Computed values

Calculations on a neutral Rh-on-Ga antisite in RhPdGa (I4mm) (27-atom cell) with r2SCAN meta-GGA (remark: doubtful: the result may have an error that comes from the set-up or the analysis) yield an average outward movement of the atoms coordinating the defect site of 0.003 Å.
With HSE06 hybrid DFT, we obtain for VP2O7 (P1) a computed widest DOS gap near the Fermi level E_F of 4.218 eV, a computed energy separation between the highest filled and lowest empty states of 4.218 eV and a largest local magnetic moment (spin contribution) of 0.778 Bohr magnetons.
Calculations on monoclinic Fe2Sc4Si3Ge (Cm) with HISS yield a computed bandgap energy of 0.00 eV.
With DFT-LDA, we obtain for the orthorhombic MgRh3In2(010) surface (Cmmm) (film thickness 6.7 Å) an electronic density of states near the Fermi level (within about 0.2 eV) of 0.610 states/eV per atom.